First-principles data

Cd<sub>4</sub>SSe<sub>2</sub>Te (Pma2), neutral sulfur antisite on the selenium site (S<sub>Se</sub>) (site 1 of 2), 32-atom supercell
functional: HSE06
average outward breathing displacement of the defect's nearest neighbours: -0.085 angstrom
maximum change in position of a host atom: 0.087 angstrom

BaPt2CuGa4 (R-3m), neutral Pt-on-Ga antisite (10-fold site), 32-atom cell
functional: r2SCAN
average outward breathing displacement of the defect's nearest neighbours: 0.013 angstrom
maximum change in position of a host atom: 0.395 angstrom

barium indium oxide (Ba<sub>2</sub>In<sub>2</sub>O<sub>5</sub>) (Pmm2), neutral oxygen vacancy (V<sub>O</sub>) (site 4 of 4), 36-atom supercell
functional: r2SCAN
average outward breathing displacement of the defect's nearest neighbours: -0.158 angstrom
maximum change in position of a host atom: 0.255 angstrom

Sc5SbTe5 (P-1), neutral Te vacancy (site 2 of 3), 33-atom cell
functional: r2SCAN
average outward breathing displacement of the defect's nearest neighbours: 0.045 angstrom
maximum change in position of a host atom: 0.082 angstrom

Fe<sub>5</sub>GaAl<sub>2</sub> (I4/mmm), neutral aluminum antisite on the gallium site (Al<sub>Ga</sub>), 32-atom supercell
functional: PBEsol
average outward breathing displacement of the defect's nearest neighbours: 0.008 angstrom
maximum change in position of a host atom: 0.026 angstrom

MgLa<sub>2</sub>Sn<sub>9</sub> (P4/mmm), neutral magnesium antisite on the lanthanum site (Mg<sub>La</sub>), 24-atom supercell
functional: r2SCAN
average outward breathing displacement of the defect's nearest neighbours: -0.115 angstrom
maximum change in position of a host atom: 0.231 angstrom

Mg6RhAg (I4/mmm), neutral Ag vacancy, 72-atom cell
functional: r2SCAN
average outward breathing displacement of the defect's nearest neighbours: -0.128 angstrom
maximum change in position of a host atom: 0.128 angstrom

MgTiPtPd (F-43m), neutral platinum antisite on the magnesium site (Pt<sub>Mg</sub>), 32-atom supercell
functional: r2SCAN
average outward breathing displacement of the defect's nearest neighbours: 0.095 angstrom
maximum change in position of a host atom: 0.122 angstrom

Y<sub>4</sub>AuAsSe<sub>2</sub> (P2/m), neutral yttrium vacancy (V<sub>Y</sub>) (next to 2 As, 1 Au and 3 Se), 32-atom supercell
functional: r2SCAN
average outward breathing displacement of the defect's nearest neighbours: 0.010 angstrom
maximum change in position of a host atom: 0.128 angstrom

AgCu<sub>7</sub> (P2/m), neutral copper vacancy (V<sub>Cu</sub>) (site 1 of 5), 32-atom supercell
functional: r2SCAN
average outward breathing displacement of the defect's nearest neighbours: -0.023 angstrom
maximum change in position of a host atom: 0.049 angstrom

Pt<sub>4</sub>S<sub>3</sub>Te<sub>5</sub> (P3m1), neutral platinum vacancy (V<sub>Pt</sub>) (site 4 of 4), 36-atom supercell
functional: r2SCAN+D3(BJ)
average outward breathing displacement of the defect's nearest neighbours: 0.227 angstrom
maximum change in position of a host atom: 1.227 angstrom

Cr8N (P42/mnm), neutral N-on-Cr antisite (8-fold site), 36-atom cell
functional: r2SCAN
remark: doubtful
average outward breathing displacement of the defect's nearest neighbours: -0.155 angstrom
maximum change in position of a host atom: 0.894 angstrom